Calculated properties

When LaNi4Ru [P-62m, No. 189] is calculated with r2SCAN meta-GGA, the E_form is -0.15 eV/atom.
When Ba2GaRhSe5 [P-1, No. 2] is calculated with r2SCAN meta-GGA, the calculated minimum direct band gap is 1.17 eV and the calculated E_gap with SO coupling is 0.95 eV.
When LiGdHg30Se8S24 [Cm, No. 8] is calculated with r2SCAN+rVV10, the E_form is -0.30 eV/atom.
When Ca6HgI12 [R-3] is calculated with r2SCAN, without spin-orbit coupling, at 300 K, the electron effective mass for density of states calculations is 2.10 m_0 and the hole density-of-states effective mass is 11.69 m_0.